crystal	symmetry	case	theory	remark	result
tetragonal C$_{4}$Sc$_{3}$	P4/mnc, tetragonal	P interstitial (P$_{\mathrm{i}}$)	r²SCAN	-	volume that one added P atom takes up 19.2 Å³; change of the cell's net moment with one P atom added 0.00 μB
rock-salt InP	Fm-3m	interstitial P	r²SCAN	-	volume that one added P atom takes up 31.8 Å³; change of the cell's net moment with one P atom added 0.00 μB
Zr3Ta3N	Fd-3m	interstitial P	r²SCAN	with one N atom pushed out of its site	volume that one added P atom takes up 26.3 Å³
tetragonal MgO$_{6}$Ru$_{2}$	P4$_{2}$/mnm, tetragonal	P interstitial (P$_{\mathrm{i}}$)	r²SCAN	-	volume that one added P atom takes up 12.1 Å³; change of the cell's net moment with one P atom added 0.00 μB
Lu2Ru2O7	Fd-3m	interstitial P	r²SCAN	-	volume that one added P atom takes up 13.6 Å³; change of the cell's net moment with one P atom added 1.13 μB